Calculated properties

Task: estimate the PET-OMAD-S (machine-learned potential) result for titanium monosilicide [Cmmm] (-4.5% biaxial strain in (001), no Poisson relaxation).
Answer: energy relative to the unstrained cell 62.05 meV/atom and mean in-plane stress, positive in tension -17.28 GPa

Q: What does DFT (PBE) give for β-silicon nitride ((0001)-plane biaxial strain: +0.5%)?
A: The energy relative to the unstrained cell is 0.924 meV/atom and the mean in-plane stress, positive in tension is 2.758 GPa.

Task: estimate the vdW-DF-cx result for tetragonal hafnium oxide ((001)-plane biaxial strain: +2%).
Answer: energy relative to the unstrained cell 16.05 meV/atom and mean in-plane stress, positive in tension 11.26 GPa

Q: What does PET-OMat-S (machine-learned potential) give for C40 vanadium disilicide [P6_422] (uniaxial strain ∥ [11-20]: -4.5%)?
A: The energy relative to the unstrained cell is 29.01 meV/atom and the uniaxial stress, positive in tension is -16.94 GPa.

Task: estimate the DFT (PBEsol) result for Tl6SiGeF14 [Cmmm] (+1.2% biaxial strain in the (100) plane).
Answer: energy relative to the unstrained cell 0.562 meV/atom and mean in-plane stress, positive in tension 0.695 GPa

Q: What does PET-MAD-S 1.6 (machine-learned potential) give for an ultrathin sheet of TaMoSe4 (uniaxial ΔL/L0 = -3% along the in-plane direction orthogonal to a shortest lattice vector)?
A: The energy relative to the unstrained cell is 7.741 meV/atom and the uniaxial stress, positive in tension is -2.443 N/m.

Task: estimate the PET-OMAD-S (machine-learned potential) result for hexagonal tungsten carbide [P-6m2] (+3% biaxial strain in (0001), no Poisson relaxation).
Answer: energy relative to the unstrained cell 45.29 meV/atom and mean in-plane stress, positive in tension 22.02 GPa

Task: estimate the PBE+D3(BJ) result for TiZr2TaSe8 [C2/m] ((100)-plane biaxial strain: +1.5%).
Answer: energy relative to the unstrained cell 3.722 meV/atom and mean in-plane stress, positive in tension 1.819 GPa

Q: What does SevenNet-l3i5 (machine-learned potential) give for ordered Cs1.5Rb1.5OBr [Fmmm] ((001)-plane biaxial strain: +1.5%)?
A: The energy relative to the unstrained cell is 1.707 meV/atom and the mean in-plane stress, positive in tension is 0.464 GPa.

Q: What does DFT (PBEsol) give for BaPI [Cc] (+2.4% biaxial strain in (100), no Poisson relaxation)?
A: The energy relative to the unstrained cell is 6.731 meV/atom and the mean in-plane stress, positive in tension is 1.246 GPa.

Task: estimate the CHGNet 0.3.0 (machine-learned potential) result for ScZr2C3 [I4/mmm] (+1.5% biaxial strain in the (110) plane).
Answer: energy relative to the unstrained cell 5.414 meV/atom and mean in-plane stress, positive in tension 4.231 GPa

Task: estimate the PET-MAD-S 1.6 (machine-learned potential) result for MnNi2Ge2 [Cmcm] ((100)-plane biaxial strain: -2%) (remark: doubtful).
Answer: energy relative to the unstrained cell 4.583 meV/atom and mean in-plane stress, positive in tension -2.608 GPa